DFT-PBEsol run on monoclinic (P21/c) ZrO2 with Co on 6.25% of the cation sites and compensating vacancies on 3.12% of the O sites, stress-free, one quasi-random Zr30Co2O62 cell finished: mean static permittivity (at fixed strain) = 20.2, lowest principal static permittivity (at fixed strain) = 17.0, middle principal static permittivity (at fixed strain) = 21.2, highest principal static permittivity (at fixed strain) = 22.4
DFT-r2SCAN run on (La, Nb)-codoped t-ZrO2 (P42/nmc) with dopants on 6.25% and 6.25% of cation sites, respectively, stress-free, one quasi-random Zr28La2Nb2O64 cell (remark: the same calculation in r2SCAN+rVV10 missed its lab check) finished: mean static permittivity (at fixed strain) = 48.8, lowest principal static permittivity (at fixed strain) = 21.0, middle principal static permittivity (at fixed strain) = 60.2, highest principal static permittivity (at fixed strain) = 65.4
r2SCAN+rVV10 run on o-HfO2:Zr (Pca2₁, 50% of cations) with the dopants filling successive neighbouring cation planes stacked along [010], stress-free, Hf16Zr16O64 cell finished: mean static permittivity (at fixed strain) = 22.9, static permittivity along the long axis a (at fixed strain) = 20.0, static permittivity along b (at fixed strain) = 24.8, static permittivity along the polar axis c (at fixed strain) = 23.9
DFT (LDA) run on tetragonal P42/nmc Hf0.5Zr0.5O2 with Ce substituting 6.25% of the cations, clamped to the polar phase's (001) plane at -1% biaxial strain, in its own lowest orientation, one quasi-random Hf15Zr15Ce2O64 cell (remark: the same calculation in r2SCAN+rVV10 missed its lab check) finished: mean static permittivity (at fixed strain) = 42.9, static permittivity normal to the film (at fixed strain, with its fourfold axis in the film's plane) = 54.1, lowest principal static permittivity (at fixed strain) = 20.7, middle principal static permittivity (at fixed strain) = 53.0, highest principal static permittivity (at fixed strain) = 54.9
DFT (LDA) run on Y-Ta co-doped m-HfO2 (P21/c), 6.25 cat% Y and 6.25 cat% Ta, clamped to the polar phase's (001) plane at +2% biaxial strain, in its own lowest orientation, one quasi-random Hf28Y2Ta2O64 cell (remark: not checked against measurements) finished: mean static permittivity (at fixed strain) = 17.9, static permittivity normal to the film (at fixed strain, with its long axis in the film's plane and its twofold axis in the film's plane) = 20.6, mean optical permittivity = 4.99, lowest principal static permittivity (at fixed strain) = 14.8, middle principal static permittivity (at fixed strain) = 18.1, highest principal static permittivity (at fixed strain) = 20.6
DFT-HSE06 run on t-Hf0.5Zr0.5O2:Lu (P42/nmc) with 18.8% Lu on the cation sublattice and 4.69% charge-compensating V_O on the O sublattice, stress-free, one quasi-random Hf13Zr13Lu6O61 cell (remark: the same calculation in r2SCAN+rVV10 missed its lab check; the tetragonal cell is distorted, and is tetragonal only on average; nearer to cubic than to tetragonal) finished: mean static permittivity (at fixed strain) = 28.7, lowest principal static permittivity (at fixed strain) = 24.4, middle principal static permittivity (at fixed strain) = 28.9, highest principal static permittivity (at fixed strain) = 32.7
DFT (LDA) run on La-doped monoclinic ZrO2 (P21/c) with La on 6.25% of cation sites and charge-compensating vacancies on 1.56% of O sites, stress-free, one quasi-random Zr30La2O63 cell finished: mean static permittivity (at fixed strain) = 20.2, lowest principal static permittivity (at fixed strain) = 16.7, middle principal static permittivity (at fixed strain) = 21.1, highest principal static permittivity (at fixed strain) = 22.7
DFT-PBEsol run on monoclinic P21/c ZrO2 doped with 6.25% Ce on the cation sites, clamped to the polar phase's (001) plane at -3% biaxial strain, in its own lowest orientation, one quasi-random Zr30Ce2O64 cell (remark: not checked against measurements; the monoclinic phase is strongly distorted) finished: mean static permittivity (at fixed strain) = 21.2, static permittivity normal to the film (at fixed strain, with its long axis along the film's normal and its twofold axis in the film's plane) = 19.2, mean optical permittivity = 5.45, lowest principal static permittivity (at fixed strain) = 18.8, middle principal static permittivity (at fixed strain) = 20.0, highest principal static permittivity (at fixed strain) = 24.6
r2SCAN+rVV10 run on tetragonal P42/nmc ZrO2 with C substituting 3.12% of the cations, stress-free, one quasi-random Zr31CO64 cell (remark: this method missed its lab check; the cell is held, and may deform if free) finished: mean static permittivity (at fixed strain) = 45.3, lowest principal static permittivity (at fixed strain) = 20.6, middle principal static permittivity (at fixed strain) = 49.1, highest principal static permittivity (at fixed strain) = 66.3
r2SCAN+rVV10 run on Hf0.5Zr0.5O2 in the tetragonal P42/nmc structure with Al replacing 3.12% of the cations and F replacing 1.56% of the anions, stress-free, one quasi-random Zr16Hf15AlO63F cell (remark: this method missed its lab check; functionals disagree widely) finished: mean static permittivity (at fixed strain) = 57.0, lowest principal static permittivity (at fixed strain) = 18.3, middle principal static permittivity (at fixed strain) = 71.2, highest principal static permittivity (at fixed strain) = 81.6
r2SCAN+rVV10 run on t-Hf0.5Zr0.5O2:Lu (P42/nmc) with 6.25% Lu on the cation sublattice and 1.56% charge-compensating V_O on the O sublattice, stress-free, one quasi-random Hf15Zr15Lu2O63 cell (remark: this method missed its lab check) finished: mean static permittivity (at fixed strain) = 46.7, lowest principal static permittivity (at fixed strain) = 20.0, middle principal static permittivity (at fixed strain) = 54.7, highest principal static permittivity (at fixed strain) = 65.3
DFT-PBEsol run on tetragonal (P42/nmc) HfO2 with Ga on 18.8% of the cation sites and compensating vacancies on 4.69% of the O sites, stress-free, one quasi-random Hf26Ga6O61 cell (remark: the same calculation in r2SCAN+rVV10 missed its lab check; the tetragonal cell is distorted, and is tetragonal only on average) finished: mean static permittivity (at fixed strain) = 24.3, lowest principal static permittivity (at fixed strain) = 19.4, middle principal static permittivity (at fixed strain) = 24.9, highest principal static permittivity (at fixed strain) = 28.5